Calculated properties

Task: estimate the HSE06 result for the (100) face of Bi₂LaSb₂ in Cmcm, No. 63 (4.5 Å thick film) (remark: doubtful: it includes the strain energy of another functional's geometry).
Answer: surface energy 0.45 J/m2

Task: estimate the LDA result for the (001) face of CmAs in Fm3̄m, No. 225 (5.8 Å thick film) (remark: doubtful: it includes the strain energy of another functional's geometry).
Answer: surface energy 0.89 J/m2

Task: estimate the HSE12 result for the (110) surface of Sc5Ru4Au in P4/mmm (9.1 Å film) (remark: doubtful: it includes the strain energy of another functional's geometry).
Answer: surface energy 2.02 J/m2

Task: estimate the rigid-ion Morse (force field) result for the (110) face of ordered Sr₀.₈Ca₀.₂O in I4/m, No. 87 (11.3 Å thick film).
Answer: surface energy 0.92 J/m2

Q: What does r²SCAN+SOC give for the (112̄0) face of Ir₃Si₂ in P3̄m1, No. 164 (7.9 Å thick film)?
A: The surface energy is 2.34 J/m2.

Task: estimate the PBEsol result for the (100) face of RuMo in C2, No. 5 (3.5 Å thick film).
Answer: surface energy 3.04 J/m2

Q: What does SevenNet-0 (machine-learned potential) give for the (111) face of In₃Ho in Pm3̄m, No. 221 (5.3 Å thick film)?
A: The surface energy is 0.59 J/m2.

Q: What does HSE06 give for the (110) face of Zn₃AuIr₂ in P4/mmm, No. 123 (4.4 Å thick film) (remark: doubtful: it includes the strain energy of another functional's geometry)?
A: The surface energy is 1.60 J/m2.

Task: estimate the LDA result for the (0001) face of hcp Co (6.0 Å thick film).
Answer: surface energy 2.82 J/m2
Experiment gives Co (β (HCP), P63/mmc) a mean surface energy of 2.1 J/m².

Q: What does vdW-DF2 give for the (112̄0) face of Al₃PtRu₄Ti₂ in R3m, No. 160 (4.3 Å thick film) (remark: doubtful: it includes the strain energy of another functional's geometry)?
A: The surface energy is 1.76 J/m2.

Task: estimate the PET-OMAD-S (machine-learned potential) result for the (010) surface of BaCu2P4 in Fddd (12.6 Å film).
Answer: surface energy 0.69 J/m2

Task: estimate the PBEsol result for the (112̄0) face of ZrHfCSb in P3̄m1, No. 164 (5.1 Å thick film).
Answer: surface energy 1.99 J/m2

Q: What does PET-MAD-S 1.6 (machine-learned potential) give for the (100) face of Sn₃AuBa in I4mm, No. 107 (5.0 Å thick film)?
A: The surface energy is 0.50 J/m2.

Q: What does r2SCAN give for the (101̄0) face of ZrMgSb₂ in P3̄m1, No. 164 (7.1 Å thick film)?
A: The surface energy is 0.81 J/m2.

Task: estimate the PBEsol result for the (101) face of Al₂CuSe₄ in I4̄2m, No. 121 (19.1 Å thick film).
Answer: surface energy 0.63 J/m2

Task: estimate the PET-OMat-S (machine-learned potential) result for the (101̄0) face of Cu₂ScMg in P6₃/mmc, No. 194 (7.6 Å thick film).
Answer: surface energy 1.47 J/m2